Simulation summary

HSE06-D3(BJ)//r²SCAN+rVV10 run on methylated amorphous SiO2 as a model for SiOCH, with 2.8 Si–CH3 nm⁻² and 1.4 OH nm⁻², reaction O-H* + SiMe2(C2H4CF3)(NMe2) → O-SiMe2(C2H4CF3)* + HNMe2 (SiMe2(C2H4CF3)(NMe2) = (dimethylamino)dimethyl(3,3,3-trifluoropropyl)silane), 1.45 nm² supercell (remark: not checked against measurements; one patch of a glass that a learned potential made; the slab may have a lower form) finished: reaction energy from the separated reactants to the adsorbed products = -1.65 eV, reaction energy including product desorption, relative to the separated reactants = -1.27 eV, gaseous product desorption energy = 0.37 eV